surface reaction CH3O_ads → HCHO_ads + H_ads on single-crystal Ru(10-15)
functional: r2SCAN+rVV10//rev-vdW-DF2
remark: the same calculation in rev-vdW-DF2 missed its lab check
activation barrier from the adsorbed reactant: 0.52 eV